Computed values

At the DFT (r2SCAN) level, ScMg2Pd2Zn2 (C2/m, no. 12) shows a volume-normalised absorption cross-section of a small spherical particle in water over 400–700 nm of 19 μm²/μm³ and a volume-normalised absorption cross-section of a small spherical particle in water over 700–1350 nm of 4.5 μm²/μm³.

According to DFT (r2SCAN), Sc2RuAl (P4/mmm) has a volume-normalised absorption cross-section of a small spherical particle in water over 400–700 nm of 12 μm²/μm³ and a volume-normalised absorption cross-section of a small spherical particle in water over 700–1350 nm of 5.9 μm²/μm³.

At the DFT (r2SCAN) level, Ta2NbW (Fm-3m, no. 225) shows a volume-normalised absorption cross-section of a small spherical particle in water over 400–700 nm of 14 μm²/μm³ and a volume-normalised absorption cross-section of a small spherical particle in water over 700–1350 nm of 5.3 μm²/μm³.

According to DFT (r2SCAN), Y5Ga2Sn2 (Cmce, no. 64) has a volume-normalised absorption cross-section of a small spherical particle in water over 400–700 nm of 21 μm²/μm³ and a volume-normalised absorption cross-section of a small spherical particle in water over 700–1350 nm of 6.0 μm²/μm³.

According to DFT (r2SCAN), Sr2Ru2Ge2C (C2/m, no. 12) has a volume-normalised absorption cross-section of a small spherical particle in water over 400–700 nm of 16 μm²/μm³ and a volume-normalised absorption cross-section of a small spherical particle in water over 700–1350 nm of 7.5 μm²/μm³.

According to DFT (r2SCAN), CaPt4Zn8 (I4/mmm, no. 139) has a volume-normalised absorption cross-section of a small spherical particle in water over 400–700 nm of 28 μm²/μm³ and a volume-normalised absorption cross-section of a small spherical particle in water over 700–1350 nm of 4.0 μm²/μm³.

At the r²SCAN+rVV10 level, SrZnBi2 (Pnma, no. 62) shows a volume-normalised absorption cross-section of a small spherical particle in water over 400–700 nm of 10 μm²/μm³ and a volume-normalised absorption cross-section of a small spherical particle in water over 700–1350 nm of 5.4 μm²/μm³.

At the DFT (r2SCAN) level, Ba2PdSn6 (P-3m1) shows a volume-normalised absorption cross-section of a small spherical particle in water over 400–700 nm of 15 μm²/μm³ and a volume-normalised absorption cross-section of a small spherical particle in water over 700–1350 nm of 4.6 μm²/μm³.

According to DFT (r2SCAN), SrPtF5 (C2/c, no. 15) has a volume-normalised absorption cross-section of a small spherical particle in water over 400–700 nm of 24 μm²/μm³ and a volume-normalised absorption cross-section of a small spherical particle in water over 700–1350 nm of 4.6 μm²/μm³.

According to r²SCAN+rVV10, Ni3RhTe8 (C2/m, no. 12) has a volume-normalised absorption cross-section of a small spherical particle in water over 400–700 nm of 19 μm²/μm³ and a volume-normalised absorption cross-section of a small spherical particle in water over 700–1350 nm of 4.3 μm²/μm³.

At the DFT (r2SCAN) level, Ca6MgAg5 (P2/m, no. 10) shows a volume-normalised absorption cross-section of a small spherical particle in water over 400–700 nm of 46 μm²/μm³ and a volume-normalised absorption cross-section of a small spherical particle in water over 700–1350 nm of 7.0 μm²/μm³.

According to DFT (r2SCAN), Ca2Mg7 (R-3m, no. 166) has a volume-normalised absorption cross-section of a small spherical particle in water over 400–700 nm of 18 μm²/μm³ and a volume-normalised absorption cross-section of a small spherical particle in water over 700–1350 nm of 3.2 μm²/μm³.

At the DFT (r2SCAN) level, TiVMoZn (P4mm, no. 99) shows a volume-normalised absorption cross-section of a small spherical particle in water over 400–700 nm of 10 μm²/μm³ and a volume-normalised absorption cross-section of a small spherical particle in water over 700–1350 nm of 3.6 μm²/μm³.

According to DFT (r2SCAN), Y4Ni3Pd (Pmm2, no. 25) has a volume-normalised absorption cross-section of a small spherical particle in water over 400–700 nm of 19 μm²/μm³ and a volume-normalised absorption cross-section of a small spherical particle in water over 700–1350 nm of 5.5 μm²/μm³.

At the DFT (r2SCAN) level, ScNi2Ir (P4/mmm, no. 123) shows a volume-normalised absorption cross-section of a small spherical particle in water over 400–700 nm of 11 μm²/μm³ and a volume-normalised absorption cross-section of a small spherical particle in water over 700–1350 nm of 4.3 μm²/μm³.

At the DFT (r2SCAN) level, NdCu9Al2 (I41/amd) shows a volume-normalised absorption cross-section of a small spherical particle in water over 400–700 nm of 24 μm²/μm³ and a volume-normalised absorption cross-section of a small spherical particle in water over 700–1350 nm of 2.5 μm²/μm³.